When an O atom (neighbours Ga at 1.80 Å (which has 4 O), Zn at 1.92 Å (4 O), Zn at 1.94 Å (2 O); 2.68 Å from the defect) at an O vacancy (charge 0; the missing O was bonded to 1 Ga and 2 Zn; nearest metals Zn at 1.4 Å, Zn at 1.6 Å, Ga at 1.6 Å, Zn at 3.5 Å and Ga at 3.6 Å) in amorphous InGaZnO4 of low density (5.24 g/cm³) is calculated with r²SCAN ΔSCF (remark: not checked against measurements; a learned potential made the glass), the EB(O 1s) − ⟨EB(O 1s, defect-free film)⟩ is -0.07 eV.
When an O atom (bonded to 1 Ti at 1.80 Å and 2 Hf at 2.08 to 2.21 Å; bonded to the added Ti; 3.9 Å into the amorphous HfO2 from the electrode's outer plane) at Ti on Hf's site (2.6 Å into the amorphous HfO2 from the electrode's outer plane) in a stack of a-HfO2 between two TiN(001) contacts (5.2 extra O/nm²) is calculated with LAK ΔSCF on r²SCAN geometries (remark: atoms' shifts narrowly missed their lab check; one small model of the interface; the stack has a lower, rebuilt form; the shift's zero is unsure by a few tenths of an eV), the O 1s binding energy minus its average over sites 3 to 5.5 Å from the metal in amorphous HfO2 without the defect is -0.38 eV.
When an O atom (bonded to 3 Al at 1.79 to 1.82 Å; 5.3 Å into the amorphous Al2O3 from the interface) in a stack of bilayer of a-Al2O3 on top of a-In3GaZn2O8 is calculated with HSE06 ΔSCF (remark: atoms' shifts narrowly missed their lab check; one small model of the interface; includes this model's interface dipole), the ΔEB(O 1s) referenced to the average line position inside the a-In3GaZn2O8 layer is 0.95 eV.
We ran PBEsol ΔSCF on r²SCAN+rVV10 geometries on an O atom (bonded to C; O-C 1.17 Å; one of 2 alike) of intact adsorbed tricarbonyl(1,3-cyclohexadiene)ruthenium on Cu(111) (clean surface) (adsorbed at an areal density of 1.14/nm²) (remark: not checked against measurements; at best metastable, as a reacted form is lower) and found that its core-level O 1s binding-energy shift (relative to O bonded to C in gaseous Ru(chd)(CO)3, after adding the adsorbate-free surface's work function) is -2.46 eV.
We ran PBEsol ΔSCF on r²SCAN+rVV10 geometries on an O atom (in C3H9O3Si; bonded to O and Si; accepting an H bond from O) of the adsorbed product of the step O-SiMe3* + O3 → O-SiMe2(OOOMe)* (earlier: SiMe3(NMe2) binds at O-H and loses NMe2 as HNMe2) on α-cristobalite SiO2(101) with 4.9 single silanols per nm² (coverage 0.61 per nm²) (remark: not checked against measurements; the product may have lower forms; less sure, as electrons probably drifted into a level that the hole pulls down) and found that its O 1s binding energy shift relative to O bonded to O in gas-phase O3 is -2.81 eV.
When an O atom (bonded to 1 Al at 1.80 Å, 1 W at 2.01 Å and 1 Zr at 2.20 Å; bonded to the added Al; 1.9 Å into the orthorhombic Hf0.5Zr0.5O2 from the electrode's outer plane that the polarization points towards) at Al on Zr's site (3.1 Å into the orthorhombic Hf0.5Zr0.5O2 from the electrode's outer plane that the polarization points towards) in a stack of orthorhombic Hf0.5Zr0.5O2 between W(001) electrodes with 6.0 more O per nm² is calculated with LAK ΔSCF on r²SCAN geometries (remark: atoms' shifts narrowly missed their lab check; one small model of the interface; the stack has a lower, rebuilt form), the defect-induced shift in the O 1s binding energy of the same atom is -0.70 eV.
When an O atom (neighbours Ga at 1.86 Å (which has 4 O), Zn at 1.92 Å (3 O), Zn at 2.13 Å (4 O), In at 2.29 Å (6 O); 2.5 Å from the defect) at an O vacancy (charge +2; the missing O was bonded to 1 Ga and 3 Zn; nearest metals Zn at 2.2 Å, Ga at 2.5 Å, Zn at 2.6 Å, Zn at 2.7 Å and Zn at 3.4 Å) in amorphous In-Ga-Zn oxide (In:Ga:Zn = 1:3:6) is calculated with r²SCAN ΔSCF (remark: not checked against measurements; a learned potential made the glass; without the cell's charged background, about 0.2 eV higher per unit of positive charge), the EB(O 1s) − ⟨EB(O 1s, defect-free film)⟩ is 0.86 eV.
When O_i-H_i in hexagonal La2O3 (charge -1, on the O site with 6 La at 2.73 Å, atom: O with 1 H at 1.19 Å, 3 La at 2.28 to 2.36 Å and 2 O at 2.33 to 2.55 Å, part of the defect) is calculated with r²SCAN ΔSCF (remark: such values missed their lab check), the O 1s core-level binding energy shift relative to the average over O sites in the perfect crystal is 0.15 eV, the initial-state term of ΔEB(O 1s) (reference: mean over O sites in the perfect lattice) is -0.31 eV and the screening contribution to the O 1s binding-energy shift vs. the oxygen site average in the pristine crystal is 0.46 eV.